First-principles data

With PBEsol+DMFT, we obtain for FeNb2Te3S3 in No. 8 a largest local d moment surviving at long times in the paramagnet of 2.194 Bohr magnetons and a maximum equal-time d-shell moment of 2.457 Bohr magnetons.
With r²SCAN, we obtain for Co substituting for Ti in TiS in P63/mmc (1 in 18) (remark: doubtful: the cells may be in different spin or electronic states, so their differences needn't come from the stated change) a DOS near EF (about ±0.4 eV) of 0.571 states/eV per atom and a net μ_spin per cell of 4.446 Bohr magnetons.
Calculations on Hf replacing Ti (site 2 of 3) in TiCu2Al in No. 99 (substitution level 1/12) with r²SCAN yield a lattice parameter a of 3.074 angstrom, a cell parameter along the c axis of 17.45 angstrom, an average distance from the impurity site to the 14 nearest atoms of 2.909 angstrom and a relative variation of the volume per atom of 0.861 %.
With r²SCAN, we obtain for neutral antisite Ru on the Ti sublattice (next to 4 Mo and 4 Ru) in Ti4MoRu3 in No. 123 (vs. pure elements, 32 atoms/cell) a formation enthalpy of 0.77 eV.
With rMS-RPBEl, we obtain for a neutral Se vacancy in In2Se in No. 194 (24-site supercell, μ_In at the In-rich limit) (remark: doubtful: it includes the strain energy of another functional's geometry) a formation enthalpy of 0.95 eV.
With HSE06, we obtain for a neutral C vacancy in ScTi2InC in No. 123 (30 atoms per supercell) a DOS near EF (about ±0.4 eV) of 0.597 states/eV per atom.
Calculations on neutral antisite Ag on the Se sublattice (3-fold site) in a sheet of AgBSe2 (32 atoms per supercell) with HSE06 (remark: doubtful) yield an E_vac − E_CBM of 3.85 eV.
With r²SCAN, we obtain for the (110) surface plane of Y2ScZn in No. 99 (d_slab = 9.7 Å) a DOS near EF (about ±0.2 eV) of 1.399 states/eV per atom.
Calculations on a sheet of TaWReS6 in Cm (1 layer) with optB88-vdW yield a calculated direct band gap of 1.356 eV.
With r²SCAN, we obtain for the (11-20) surface of Pb2CdSe2Te in P-3m1 (8.6 Å film) an E_surf of 0.23 J m⁻².
With HSE06, we obtain for the (110) surface plane of MgY2Te4 in No. 12 (d_slab = 12.2 Å) an E_surf of 0.48 J m⁻².
With r2SCAN+rVV10, we obtain for the (010) surface plane of Ni2AuAgSn4 in No. 12 (d_slab = 4.1 Å) (remark: doubtful) a DOS near EF (about ±0.2 eV) of 0.517 states/eV per atom.
Calculations on the (10-10) surface plane of Mg5Bi in No. 155 (d_slab = 9.6 Å) with r²SCAN yield a DOS near EF (about ±0.2 eV) of 0.462 states/eV per atom.
With PBEsol, we obtain for MgGa in P-1 a DOS near EF (about ±0.4 eV) of 0.321 states/eV per atom.
With r2SCAN+rVV10, we obtain for Ga replacing Cr in cubic Laves phase NbCr2 (substitution level 1/16) a DOS near EF (about ±0.4 eV) of 0.882 states/eV per atom.
Calculations on In5GaP3As3 in No. 6 with HSE06 yield a calculated largest gap near EF of 0.805 eV and a calculated occupied-unoccupied gap of 0.805 eV.
With WC, we obtain for Bi substituting for Zr in BaZrO3 in I4/mcm (1 in 8) (remark: doubtful: it includes the strain energy of another functional's geometry) a substitution energy of 8.68 eV.
With WC, we obtain for the (100) surface of Ba8La in I4/mmm (12.6 Å film) a calculated Eg of 0.00 eV.
With r2SCAN+D3(BJ)-ATM, we obtain for H substituting for O (site 2 of 3) in Ba2WO3F4 in Cc (1 in 12) a net μ_spin per cell of 1 Bohr magnetons and a highest spin moment of any atom of 0.372 Bohr magnetons.
Calculations on the (101) surface plane of LaTa2Fe3 in No. 123 (d_slab = 11.6 Å) with r2SCAN+rVV10 yield an E_surf of 2.73 J m⁻².
Calculations on the (110) surface of RhNbO4 in I41md (11.9 Å film) with WC yield a VBM depth below vacuum of 6.44 eV.
With r2SCAN+rVV10, we obtain for the (010) surface of RhSbO4 in P21/c (4.6 Å film) an E_surf of 1.57 J m⁻².
With r²SCAN, we obtain for a neutral Ta vacancy in HfZr2TaN4 in P3m1 (32-atom cell) a mean outward relaxation of the nearest neighbours around the defect of 0.107 angstrom and a maximum change in position of a host atom of 0.116 angstrom.
Calculations on orthorhombic EuI2 in No. 61 with HSE06 yield a calculated largest gap near EF of 3.377 eV, a calculated occupied-unoccupied gap of 3.377 eV and a highest spin moment of any atom of 6.983 Bohr magnetons.